Simulation summary

We ran r²SCAN on Be2In4SiGeN8 (space group No. 38) and found that its harmonic average of the effective mass of holes over crystal directions is 0.385 m_0 and its formation energy referenced to the I-42m phases of BeIn2SiN4 and BeIn2GeN4 is 3.030 meV atom⁻¹.